| Crystal | Symmetry | Theory | Result |
|---|---|---|---|
| Co2Ni5Cu | Immm | r2SCAN | magnitude of C_Q(Cu) 7.10 MHz; highest nuclear quadrupole resonance frequency of copper 3.59 MHz |
| orthorhombic NH4MnF3 perovskite | - | r2SCAN+U | magnitude of C_Q(Mn) 11.8 MHz; highest nuclear quadrupole resonance frequency of manganese 3.53 MHz |